{"formula": "Ba2AgAsTe", "sg": "P6_3/mmc", "xc": "r²SCAN+rVV10", "computed bandgap energy [eV]": 0.8}
{"formula": "Mg2GeS4", "sg": "Pnma", "xc": "DD-r²SCANH with spin-orbit coupling", "computed bandgap energy [eV]": 4.1}
{"formula": "mercury cadmium zinc sulfide HgCdZn2S4", "sg": "I-42m", "xc": "G0W0 with spin-orbit coupling", "computed bandgap energy [eV]": 2.2}
{"formula": "vanadium iron cobalt silicide VFe9Co2Si4", "sg": "Cmmm", "xc": "r²SCAN", "computed bandgap energy [eV]": 0.0}
{"formula": "Li6C3Cl2", "sg": "P2_1/c", "xc": "HSE06", "computed bandgap energy [eV]": 3.1}
{"formula": "Ag2B4O7", "sg": "I4_1cd", "xc": "HSE06", "computed bandgap energy [eV]": 4.2}
{"formula": "Al6TeO12", "sg": "P-31c", "xc": "HSE06", "computed bandgap energy [eV]": 5.1}
{"formula": "Al2Ti3Si2O13", "sg": "P31m", "xc": "r²SCAN", "computed bandgap energy [eV]": 2.9}
{"formula": "iridium(III) sulfide", "sg": "Pbcn", "xc": "HSE06", "computed bandgap energy [eV]": 1.8}
{"formula": "NdB2C", "sg": "R-3m", "xc": "r²SCAN", "remark": "4f levels left out", "computed bandgap energy [eV]": 0.0}
{"formula": "Mn2GeO4", "sg": "Fd-3m", "xc": "r²SCAN+U", "computed bandgap energy [eV]": 1.5}
{"formula": "silica", "sg": "P4_2/n", "xc": "HSE06", "computed bandgap energy [eV]": 7.4, "measured": "SiO2 (amorphous, fused silica): band gap 9.0 eV (298 K)"}
{"formula": "CaSi2B2O8", "sg": "P-1", "xc": "r²SCAN", "computed bandgap energy [eV]": 6.7}
{"formula": "TiTa3C2N2", "sg": "R-3m", "xc": "r²SCAN", "computed bandgap energy [eV]": 0.0}
{"formula": "chalcopyrite-type CuPN2", "xc": "HSE06", "computed bandgap energy [eV]": 3.3}
{"formula": "InRhTeO6", "sg": "P4_2nm", "xc": "HSE06", "computed bandgap energy [eV]": 2.2}